DFT results

| formula | symmetry | system | theory | lowest optical phonon at the zone centre (negative if imaginary) [cm⁻¹] |
|---|---|---|---|---|
| NiAgSrAs$_{2}$ | I$\bar{4}$m2 | +1% biaxial strain parallel to (001) | PBEsol | 25.72 |